First-principles data

| Crystal | measured | Theory | Remark | Result |
|---|---|---|---|---|
| cubic InSb(110)/cubic Si(110) interface | the interface of Si with InSb: valence band offset 0 eV (in size, (110) face, amorphous Si overlayer, photoemission), conduction band offset 0.94 eV (Si's edge is the higher, (110) face, amorphous Si on InSb(110), photoemission) | r²SCAN+rVV10 with HSE06 band edges | - | VBO (InSb relative to Si) 0.121 eV; CBO (InSb relative to Si) -0.778 eV |
| trigonal SrMg₂N₂(0001)/cubic BP(111)B interface, coincidence cell 2 | - | r²SCAN+rVV10 with HSE06 band edges | - | VBO (SrMg₂N₂ relative to BP) -1.72 eV; CBO (SrMg₂N₂ relative to BP) -0.723 eV |
| orthorhombic GaO₂H(100)/rhombohedral RbNdSe₂(10-14) interface | - | r²SCAN+rVV10 with HSE06 band edges | 4f levels left out | VBO (GaO₂H relative to RbNdSe₂) -3.31 eV; CBO (GaO₂H relative to RbNdSe₂) -0.292 eV |
| rhombohedral Al₂O₃(0001)/hexagonal MoSe₂(0001) interface | - | r²SCAN+rVV10 with HSE06 band edges | - | VBO (Al₂O₃ relative to MoSe₂) -2.50 eV; CBO (Al₂O₃ relative to MoSe₂) 4.30 eV |
| P63/mmc InSe(0001) on Pm-3m TlBr(110) | - | r²SCAN+rVV10 with HSE06 band edges | - | VBO (InSe relative to TlBr) 0.168 eV; CBO (InSe relative to TlBr) -0.561 eV |
| cubic CaO(100)/cubic BeS(100) interface | - | r²SCAN+rVV10 with HSE06 band edges | - | VBO (CaO relative to BeS) -1.55 eV; CBO (CaO relative to BeS) -0.316 eV |
| cubic SiGe(110)/hexagonal CaTa₄O₁₁(11-20) interface | - | r²SCAN+rVV10 with HSE06 band edges | - | VBO (SiGe relative to CaTa₄O₁₁) 3.40 eV; CBO (SiGe relative to CaTa₄O₁₁) -0.545 eV |
| tetragonal LaOBr(001)/cubic CaS(100) interface, coincidence cell 2 | - | r²SCAN+rVV10 with HSE06 band edges | - | VBO (LaOBr relative to CaS) -2.20 eV; CBO (LaOBr relative to CaS) -0.568 eV |
| cubic BaO(100)/orthorhombic CaCl₂(010) interface | - | r²SCAN+rVV10 with HSE06 band edges | - | VBO (BaO relative to CaCl₂) 4.65 eV; CBO (BaO relative to CaCl₂) 0.828 eV |
| orthorhombic GeS(100)/rhombohedral RbHoO₂(10-11) interface, coincidence cell 4 | - | r²SCAN+rVV10 with HSE06 band edges | 4f levels left out | VBO (GeS relative to RbHoO₂) 0.149 eV; CBO (GeS relative to RbHoO₂) -3.23 eV |
| spinel Mg₂GeO₄(111)/rhombohedral La₄Ti₃O₁₂(0001) interface | - | r²SCAN+rVV10 with HSE06 band edges | - | VBO (Mg₂GeO₄ relative to La₄Ti₃O₁₂) 0.416 eV; CBO (Mg₂GeO₄ relative to La₄Ti₃O₁₂) 1.17 eV |
| monoclinic ZnWO₄(010)/rutile CoF₂(100) interface | - | r²SCAN+rVV10 with HSE06 band edges | - | VBO (ZnWO₄ relative to CoF₂) -0.490 eV; CBO (ZnWO₄ relative to CoF₂) -1.11 eV |